First-principles data

compound, system, method, remark, result
pristine anatase TiO2(101), "reaction HfCl3* → HfCl2* + Cl* (further dissociation; following HfCl4 → HfCl3* + Cl*; the grafted Hf is bonded to three O of the surface), 1.16 nm² supercell", transition-state theory on r2SCAN+rVV10, not checked against measurements, log10 of the rate constant of crossing the barrier in s⁻¹ (100 °C) 10.9; log10 of the rate constant of crossing the barrier in s⁻¹ (200 °C) 11.2; log10 of the rate constant of crossing the barrier in s⁻¹ (300 °C) 11.4; log10 of the rate constant of crossing the barrier in s⁻¹ (400 °C) 11.5
BH3 adsorbed on Ir(111) precovered with 21.3 B per nm², 1.03 nm² cell, rev-vdW-DF2, this method missed its lab check on clean surfaces; the surface itself rearranges; the search may have missed a lower arrangement of the layer, adsorption energy (negative if bound) -2.26 eV; change in adsorption energy from the clean surface (positive if weaker) 0.52 eV